First-principles data

CrPd2O6, neutral Cr-on-Pd antisite in a sheet, 27-atom cell / PBEsol+U (remark: doubtful) / vacuum work function: 7.6 eV
cubic ordered Ta0.5Nb0.5W (Fm-3m, no. 225) / DFT-HSE06 / mean density of states in a window of roughly ±0.4 eV centred on E_F: 0.670 states/eV per atom
monoclinic K2PdCd2Cl8 (C2/m, no. 12) / optB88-vdW (remark: doubtful: it includes the strain energy of another functional's geometry) / enthalpy of formation: -1.4 eV/atom
LiSnBr3 (Cmc21), sheet, 1 layer / HSE12 / calculated electronic band gap: 3.9 eV
(001) orthorhombic MgRh2Si surface (Cmcm, no. 63), 17.5-Å-thick slab / HISS / mean density of states in a window of roughly ±0.2 eV centred on E_F: 0.308 states/eV per atom
orthorhombic ordered Hf2.5Zr0.5AlC (Amm2, no. 38) / DFT-PBEsol / mean density of states in a window of roughly ±0.4 eV centred on E_F: 0.605 states/eV per atom / enthalpy of mixing ΔH_mix from the Cmcm end members Zr3AlC and Hf3AlC: 0.076 meV per atom
tetragonal Mg3RhAg2 (P4/mmm, no. 123) / PET-MAD-S 1.6 (machine-learned potential) / frequency of the lowest Γ-point optical mode (negative values denote imaginary frequencies): 84.48 cm-1
(100) tetragonal LaPd5Ag2 surface (I4/mmm, no. 139), 8.3-Å-thick slab / DFT-PBEsol / surface energy γ: 1.4 J/m^2
tetragonal Ta2Ru3Co3 (P-4m2, no. 115), platinum atom occupying a cobalt lattice site (PtCo) (next to 4 Co, 4 Ru and 4 Ta), 1/12 substitution / DFT-r2SCAN / a: 3.779 Å / unit cell dimension c: 7.467 Å / average nearest-neighbor distance at the 12-coordinate dopant site: 2.685 Å / relative change in mean atomic volume: 1.199 %
monoclinic Co5Ni3Si4 (Pm, no. 6), arsenic atom occupying a silicon lattice site (AsSi) (site 4 of 4), 1/8 substitution / DFT-r2SCAN / mean density of states in a window of roughly ±0.4 eV centred on E_F: 0.754 states/eV per atom
BaPd2GaSb (P4/nmm) / DFT (LDA) / calculated electronic band gap: 0.0 eV
Ga2AlPSb2 (P1), Sn substituting for P (next to 3 Al and 1 Ga), 1 in 6 / r2SCAN+SOC (remark: doubtful: it includes the strain energy of another functional's geometry) / substitution energy E_sub: 1.6 eV
rhombohedral KIBr2 (R-3m, no. 166), neutral missing potassium atom (VK), 28-atom supercell, referenced to the pure elements / DFT-r2SCAN / formation energy: 4.5 eV
GaAl4P2As3 (I-4m2), neutral Ga-on-Al antisite (next to 2 As and 2 P), 50-atom cell, from the pure elements / SG4 (remark: doubtful: it includes the strain energy of another functional's geometry) / formation energy: 0.2 eV
glaserite-type Rb1.5Na0.5RuO4 / r2SCAN+D3(BJ)-ATM / max. atomic spin moment m_s: 0.903 Bohr magnetons
rhombohedral AgCu6 (R-3, no. 148), zinc atom occupying a silver lattice site (ZnAg), 1/4 substitution / DFT-HSE06 / mean density of states in a window of roughly ±0.4 eV centred on E_F: 0.230 states/eV per atom